Calculated properties

CaNiSiGe$_2$(100) surface in No. 107, 8.4 Å slab | PBEsol | workfunction: 4.19 eV
Pr$_2$O$_2$Te (praseodymium oxytelluride) in No. 139, (100)-oriented surface, 5.9 Å slab | PBEsol | workfunction: 3.16 eV
CaRuCuSi2, (100) film, about 8 Å thick, with La for the outermost Ca | HSE12s | workfunction: 3.66 eV
YRh2Sn in I4/mmm, (100) surface, 11.1 Å film | r²SCAN (remark: doubtful) | workfunction: 3.63 eV